{"formula": "elementary step *H₂O + *O → 2 *OH over Mo(110)", "xc": "rev-vdW-DF2", "remark": "this method missed its lab check; a lower minimum lies just before the saddle", "activation energy relative to the separately adsorbed reactants [eV]": 0.23}
{"formula": "reaction NH₃* + Cl* → NH₂* + HCl* on Si-terminated tetragonal MoSi₂(112)", "xc": "optB88-vdW//rev-vdW-DF2", "remark": "the same calculation in rev-vdW-DF2 missed its lab check; a lower minimum lies just before the saddle", "activation energy relative to the separately adsorbed reactants [eV]": 1.15}
{"formula": "step in which adsorbed Rh(CH₂CHCH₂)₂ and adsorbed O react to give adsorbed Rh(CH₂CHCH₂)(CH₂CHCH) and adsorbed OH on Rh(211)", "xc": "rev-vdW-DF2", "remark": "this method missed its lab check", "activation energy relative to the separately adsorbed reactants [eV]": 1.40}
{"formula": "the reaction CHCHCHCHC* + O* → CCHCHCHC* + OH* on Ru(10-11)", "xc": "RPBE//rev-vdW-DF2", "activation energy relative to the separately adsorbed reactants [eV]": 1.34}
{"formula": "conversion of CH* + O* to OH* + C* on the Ir(211) slab", "xc": "rev-vdW-DF2", "remark": "this method missed its lab check", "activation energy relative to the separately adsorbed reactants [eV]": 1.35}
{"formula": "the reaction TiCpCl3* + H* → TiCpCl2* + HCl* on Si-terminated C49-TiSi2(021) (axes a < c < b)", "xc": "RPBE//rev-vdW-DF2", "remark": "only an estimate, as no saddle converged", "activation energy relative to the separately adsorbed reactants [eV]": 0.90}
{"formula": "the reaction Al(CH3)* + H* → Al* + CH4* on Al-terminated θ-CuAl2(001)", "xc": "RPBE//rev-vdW-DF2", "remark": "a lower minimum lies just before the saddle", "activation energy relative to the separately adsorbed reactants [eV]": 1.43}
{"formula": "the reaction acac* + CH3OH* → Hacac* + CH3O* on Pt(111)", "case": "Hacac: acetylacetone (enol), acac: acetylacetonate", "xc": "rev-vdW-DF2", "remark": "this method missed its lab check; the top lies below the separated reactants or products", "activation energy relative to the separately adsorbed reactants [eV]": 0.19}
{"formula": "step in which adsorbed CHCHCHCHCCHC and adsorbed O react to give adsorbed CCHCHCHCCHC and adsorbed OH on Ni(111)", "xc": "optB88-vdW//rev-vdW-DF2", "remark": "the same calculation in rev-vdW-DF2 missed its lab check", "activation energy relative to the separately adsorbed reactants [eV]": 1.23}
{"formula": "reaction of Al(CH₃CH(CH₂)CH₃)3I* with ScI₂* to give Al(CH₃CH(CH₂)CH₃)2I* and Sc(CH₃CH(CH₂)CH₃)I2* on the Al/Sc-terminated (111) surface of Al₃Sc", "xc": "RPBE//rev-vdW-DF2", "remark": "an adsorbate has partly split; the saddle is only one stage's, and another may be higher; the barrier may be too low, as DFT didn't follow the whole path; DFT didn't follow the whole path", "activation energy relative to the separately adsorbed reactants [eV]": 0.42}
{"formula": "surface step AlH(CH₃)₂I* + TaI₄* → Al(CH₃)₂I* + TaHI₄* on the aluminum-terminated (110) face of Al₃Ta", "xc": "rev-vdW-DF2", "remark": "this method missed its lab check; close to its periodic image, so may depend on the cell's size; only an estimate, as no saddle converged; further bonds break past the saddle", "activation energy relative to the separately adsorbed reactants [eV]": 1.25}
{"formula": "SiCH₃* + H* → CH₄* + Si* on TaSi₂ (101̄2), Si-terminated surface", "xc": "r2SCAN+rVV10//rev-vdW-DF2", "remark": "the same calculation in rev-vdW-DF2 missed its lab check", "activation energy relative to the separately adsorbed reactants [eV]": 2.38}